Simulation summary

We ran AM05 on a barium atom occupying a thorium lattice site in Th₂Al₂C₃ in Pnnm (1-in-8 replacement) and found that its density of states N(E) averaged over approximately E_F ± 0.4 eV is 0.326 states/eV per atom. When K substituting for Ba in BaIrGa6 in P4/mmm (1 in 4) is calculated with GGA-PBEsol, the density of states N(E) averaged over approximately E_F ± 0.4 eV is 0.390 states/eV per atom. When the Au_Pd defect (next to 8 Pd and 4 Sc) in LaScPd6 in P4/mmm (1/24 substitution) is calculated with mBEEF, the density of states N(E) averaged over approximately E_F ± 0.4 eV is 0.413 states/eV per atom. When the Pt_Co defect in TiCoNiZn in F-43m (1/8 substitution) is calculated with GGA-PBEsol, the density of states N(E) averaged over approximately E_F ± 0.4 eV is 0.771 states/eV per atom.